First-principles data

rMS-RPBEl predicts that CaCu5-type Pt5Sr has a density of states within about 0.4 eV of the Fermi level of 0.677 states/eV per atom.
GGA-PBEsol gives silver iron tin sulfide (Ag2FeSnS4) (Pmn2_1) (remark: not the ground state) a density of states within about 0.4 eV of the Fermi level of 0.346 states/eV per atom, a spin polarisation near the Fermi level of -73.29 % and a largest spin moment on one atom of 3.120 μB.